DFT results

TASK gives interstitial H in the near-interface region of the Al2O3/Al0.25Ga0.75N(0001) system (5.0 Å into the Al0.25Ga0.75N from interface 2, the N face, (000-1), of Al0.25Ga0.75N against Al2O3, bonded to 1 N at charge +1, bonded to 1 Al + 2 Ga at charge -1) (remark: one site in one model; the same calculation in HSE06 missed its lab check) an E_t − E_v (+1/-1), Al0.25Ga0.75N of 2.54 eV.

hybrid DFT (HSE06) gives a Ga-site vacancy close to the interface of Si3N4 on the polar Al0.25Ga0.75N faces (d = 5.8 Å from interface 1 on the Al0.25Ga0.75N side, metal-polar Al0.25Ga0.75N (0001) contacting Si3N4, 4×N coordination) (remark: one site in one model; a metastable level; the defect moves or rebonds away from this site; this method missed its lab check) an E_t − E_v (+3/+2), Al0.25Ga0.75N of 1.12 eV, a trap depth below the Al0.25Ga0.75N conduction band edge, +3/+2 transition of 2.60 eV, a (+3/+2) charge transition level above the VBM of amorphous Si3N4 of 0.29 eV, a (+3/+2) charge transition level below the CBM of amorphous Si3N4 of 4.15 eV, an E_t − E_v (+2/+1), Al0.25Ga0.75N of 1.01 eV and a trap depth below the Al0.25Ga0.75N conduction band edge, +2/+1 transition of 2.71 eV.